Simulation summary

In-Ga-Zn oxide (amorphous, 3:2:1 metal atomic ratio), Ga atom (bonded to 5 O; to 4 O without the defect; 2.98 Å from the defect) at interstitial H (charge -1; as a hydroxyl; nearest metals Ga at 2.4 Å, In at 2.7 Å, Ga at 2.8 Å, Ga at 3.0 Å and Ga at 3.0 Å) / HSE06 on r²SCAN geometries (remark: such values missed their lab check; a learned potential made the glass; metals trap two of the electrons, and in HSE06 such forms are almost never as stable as charge +1) / ⁷¹Ga quadrupolar coupling constant C_Q 12.4 MHz
amorphous In-Ga-O with In:Ga = 1:1, Ga atom (bonded to 5 O; 3.75 Å from the defect) at an O vacancy (charge 0; the missing O was bonded to 2 In and 2 Ga; nearest metals Ga at 1.3 Å, In at 1.9 Å, In at 2.2 Å, Ga at 2.6 Å and Ga at 3.6 Å) / HSE06 on r²SCAN geometries (remark: such values missed their lab check; a learned potential made the glass) / ⁷¹Ga quadrupolar coupling constant C_Q -16.9 MHz
a-InGaZnO₄ at a low density of 4.75 g/cm³, Ga atom (bonded to 4 O; 3.62 Å from the defect) at an O vacancy (charge +2; the missing O was bonded to 3 In and 1 Ga; nearest metals In at 2.0 Å, In at 2.2 Å, Ga at 2.4 Å, In at 2.8 Å and Zn at 3.6 Å) / LAK on r²SCAN geometries (remark: such values missed their lab check; a learned potential made the glass; includes a lasting rearrangement of the glass) / ⁷¹Ga quadrupolar coupling constant C_Q -21.6 MHz
In-Ga-Zn oxide (amorphous, 1:4:1 metal atomic ratio), Ga atom (bonded to 4 O; 2.98 Å from the defect) at an O vacancy holding one H (charge -1; as H on metal; the missing O was bonded to 2 Ga and 1 Zn; nearest metals Ga at 1.3 Å, Ga at 1.7 Å, Zn at 2.1 Å, Ga at 3.0 Å and Ga at 3.5 Å) / HSE06 on r²SCAN geometries (remark: such values missed their lab check; a learned potential made the glass; metals trap two of the electrons, and in HSE06 such forms are almost never as stable as charge +1) / ⁷¹Ga quadrupolar coupling constant C_Q -18.0 MHz
amorphous In-Ga-Zn oxide (In:Ga:Zn = 3:1:1), Ga atom (bonded to 5 O; 3.47 Å from the defect) at interstitial H (charge -1; as a hydroxyl; nearest metals Zn at 2.3 Å, In at 2.4 Å, In at 2.5 Å, In at 3.0 Å and In at 3.2 Å) / LAK on r²SCAN geometries (remark: such values missed their lab check; a learned potential made the glass; it may ionize in a larger cell; metals trap two of the electrons, and in HSE06 such forms are almost never as stable as charge +1) / ⁷¹Ga quadrupolar coupling constant C_Q 21.1 MHz
amorphous Ga-Zn-O with Ga:Zn = 2:1, Ga atom (bonded to 5 O; to 4 O without the defect; 2.53 Å from the defect) at an O vacancy with one H 4.1 Å away (charge -1; as H on metal; the missing O was bonded to 2 Ga and 1 Zn; the metals nearest to the vacant site are Zn at 1.3 Å, Ga at 1.4 Å, Ga at 2.5 Å, Ga at 3.3 Å and Ga at 3.7 Å) / DFT-r2SCAN (remark: such values missed their lab check; a learned potential made the glass; metals trap two of the electrons; includes a lasting rearrangement of the glass) / ⁷¹Ga quadrupolar coupling constant C_Q 6.9 MHz / ηQ 0.87
amorphous Ga-Zn oxide (Ga:Zn = 5:1), Ga atom (bonded to 4 O; 3.53 Å from the defect) at an O vacancy (charge +2; the missing O was bonded to 2 Ga and 1 Zn; nearest metals Ga at 1.8 Å, Zn at 2.4 Å, Ga at 2.5 Å, Ga at 3.2 Å and Ga at 3.5 Å) / HSE06 on r²SCAN geometries (remark: such values missed their lab check; a learned potential made the glass) / ⁷¹Ga quadrupolar coupling constant C_Q 11.7 MHz
amorphous In-Ga-O with In:Ga = 1:5, Ga atom (bonded to 5 O; 3.97 Å from the defect) at interstitial H (charge -1; as a hydroxyl; nearest metals Ga at 2.6 Å, In at 2.7 Å, Ga at 2.8 Å, Ga at 2.9 Å and Ga at 3.2 Å) / DFT-r2SCAN (remark: such values missed their lab check; a learned potential made the glass; metals trap two of the electrons, and in HSE06 such forms are almost never as stable as charge +1; includes a lasting rearrangement of the glass; the sign means little, as η is near 1) / ⁷¹Ga quadrupolar coupling constant C_Q -21.7 MHz / ηQ 0.92
amorphous In-Ga-O with In:Ga = 1:2, Ga atom (bonded to 4 O at 1.82 to 1.93 Å), defect-free, quenched sample 6 / LAK on r²SCAN geometries (remark: such values missed their lab check; a learned potential made the glass) / ⁷¹Ga quadrupolar coupling constant C_Q 24.7 MHz
amorphous Ga-Zn-O with Ga:Zn = 1:1, Ga atom (bonded to 4 O; 3.94 Å from the defect) at an O vacancy (charge 0; the missing O was bonded to 2 Ga and 1 Zn; nearest metals Ga at 1.6 Å, Zn at 1.7 Å, Ga at 2.8 Å, Zn at 3.0 Å and Ga at 3.2 Å) / HSE06 on r²SCAN geometries (remark: such values missed their lab check; a learned potential made the glass) / ⁷¹Ga quadrupolar coupling constant C_Q 4.4 MHz
amorphous In-Ga oxide (In:Ga = 2:1), Ga atom (bonded to 5 O; 3.34 Å from the defect) at interstitial H (charge -1; as H on metal; nearest metals In at 1.9 Å, In at 1.9 Å, Ga at 2.6 Å, In at 3.2 Å and Ga at 3.3 Å) / DFT-r2SCAN (remark: such values missed their lab check; a learned potential made the glass; usually not the lowest form at this charge; includes a lasting rearrangement of the glass) / ⁷¹Ga quadrupolar coupling constant C_Q -23.5 MHz / ηQ 0.33
In-Ga-Zn oxide (amorphous, 2:3:1 metal atomic ratio), Ga atom (bonded to 4 O; 3.66 Å from the defect) at an O vacancy with one H 2.1 Å away (charge -1; as H on metal; the missing O was bonded to 1 In and 2 Ga; the metals nearest to the vacant site are Ga at 1.6 Å, Ga at 1.6 Å, In at 2.3 Å, Ga at 3.5 Å and Ga at 3.8 Å) / HSE06 on r²SCAN geometries (remark: such values missed their lab check; a learned potential made the glass; metals trap two of the electrons, and in HSE06 such forms are almost never as stable as charge +1) / ⁷¹Ga quadrupolar coupling constant C_Q 16.9 MHz
amorphous Ga-Zn-O with Ga:Zn = 1:2, Ga atom (bonded to 4 O; 2.40 Å from the defect) at interstitial H (charge +1; as a hydroxyl; nearest metals Zn at 2.4 Å, Ga at 2.4 Å, Zn at 2.5 Å, Zn at 2.7 Å and Ga at 2.9 Å) / LAK on r²SCAN geometries (remark: such values missed their lab check; a learned potential made the glass) / ⁷¹Ga quadrupolar coupling constant C_Q -21.7 MHz
In-Ga-Zn oxide (amorphous, 1:3:6 metal atomic ratio), Ga atom (neighbours O at 1.82, 1.82 and 1.88 Å; H at 1.62 Å; nearest metal Zn at 2.85 Å; 1.62 Å from the defect) at an O vacancy holding one H (charge +1; as H on metal; the missing O was bonded to 1 Ga and 3 Zn; nearest metals Ga at 1.7 Å, Zn at 2.0 Å, Zn at 2.1 Å, Zn at 2.6 Å and Zn at 3.4 Å) / HSE06 on r²SCAN geometries (remark: such values missed their lab check; a learned potential made the glass) / ⁷¹Ga quadrupolar coupling constant C_Q 10.4 MHz / ηQ 0.28
In-Ga-Zn oxide (amorphous, 4:1:1 metal atomic ratio), Ga atom (bonded to 5 O; 2.38 Å from the defect) at an O vacancy holding two H (charge +2; as one H on metal and a hydroxyl; the missing O was bonded to 3 In; nearest metals In at 2.1 Å, In at 2.1 Å, In at 2.2 Å, In at 3.0 Å and In at 3.5 Å) / LAK on r²SCAN geometries (remark: such values missed their lab check; a learned potential made the glass; the structure isn't a minimum in HSE06) / ⁷¹Ga quadrupolar coupling constant C_Q 12.6 MHz
In-Ga-Zn oxide (amorphous, 1:3:2 metal atomic ratio), Ga atom (neighbours O at 1.85, 1.87, 1.92 and 1.97 Å; H at 1.75 Å; nearest metal Zn at 2.86 Å; 1.75 Å from the defect) at interstitial H (charge -1; as H on metal; nearest metals Ga at 1.8 Å, Zn at 1.8 Å, Zn at 2.8 Å, In at 2.9 Å and Ga at 3.1 Å) / HSE06 on r²SCAN geometries (remark: such values missed their lab check; a learned potential made the glass; usually not the lowest form at this charge) / ⁷¹Ga quadrupolar coupling constant C_Q 7.2 MHz / ηQ 0.43
non-crystalline Ga₂O₃, Ga atom (bonded to 4 O; 3.68 Å from the defect) at an O vacancy (charge +2; the missing O was bonded to 3 Ga; nearest metals Ga at 2.3 Å, Ga at 2.3 Å, Ga at 2.5 Å, Ga at 3.1 Å and Ga at 3.1 Å) / LAK on r²SCAN geometries (remark: such values missed their lab check; a learned potential made the glass) / ⁷¹Ga quadrupolar coupling constant C_Q -17.6 MHz
In-Ga-Zn oxide (amorphous, 1:1:2 metal atomic ratio), Ga atom (bonded to 4 O; 3.51 Å from the defect) at an O vacancy (charge 0; the missing O was bonded to 2 Ga and 1 Zn; nearest metals Zn at 1.5 Å, Ga at 1.8 Å, Ga at 2.1 Å, Zn at 3.1 Å and Zn at 3.3 Å) / LAK on r²SCAN geometries (remark: such values missed their lab check; a learned potential made the glass; includes a lasting rearrangement of the glass) / ⁷¹Ga quadrupolar coupling constant C_Q -21.6 MHz
amorphous Ga-Zn-O with Ga:Zn = 1:5, Ga atom (bonded to 5 O; 3.64 Å from the defect) at interstitial H (charge -1; as H on metal; nearest metals Zn at 1.8 Å, Zn at 1.8 Å, Zn at 2.6 Å, Zn at 2.8 Å and Zn at 2.8 Å) / DFT-r2SCAN (remark: such values missed their lab check; a learned potential made the glass; usually not the lowest form at this charge) / ⁷¹Ga quadrupolar coupling constant C_Q 9.9 MHz / ηQ 0.18
In-Ga-Zn oxide (amorphous, 2:1:3 metal atomic ratio), Ga atom (bonded to 5 O; to 4 O without the defect; 3.65 Å from the defect) at interstitial H (charge -1; as H on metal; nearest metals Zn at 1.6 Å, Zn at 1.7 Å, Ga at 2.5 Å, Zn at 2.5 Å and Ga at 3.0 Å) / DFT-r2SCAN (remark: such values missed their lab check; a learned potential made the glass; usually not the lowest form at this charge) / ⁷¹Ga quadrupolar coupling constant C_Q 8.1 MHz / ηQ 0.79
In-Ga-Zn oxide (amorphous, 2:1:2 metal atomic ratio), Ga atom (bonded to 4 O; 3.86 Å from the defect) at an O vacancy holding one H (charge +1; as H on metal; the missing O was bonded to 1 In, 1 Ga and 1 Zn; nearest metals Ga at 1.7 Å, In at 2.3 Å, Zn at 2.4 Å, In at 3.3 Å and Zn at 3.3 Å) / HSE06 on r²SCAN geometries (remark: such values missed their lab check; a learned potential made the glass) / ⁷¹Ga quadrupolar coupling constant C_Q 28.0 MHz
In-Ga-Zn oxide (amorphous, 1:2:1 metal atomic ratio), Ga atom (bonded to 5 O; to 4 O without the defect; 2.51 Å from the defect) at interstitial H (charge +1; as a hydroxyl; nearest metals Ga at 2.5 Å, Ga at 2.5 Å, Zn at 2.9 Å, In at 3.0 Å and In at 4.0 Å) / DFT-r2SCAN (remark: such values missed their lab check; a learned potential made the glass; includes a lasting rearrangement of the glass; the sign means little, as η is near 1) / ⁷¹Ga quadrupolar coupling constant C_Q 20.2 MHz / ηQ 0.98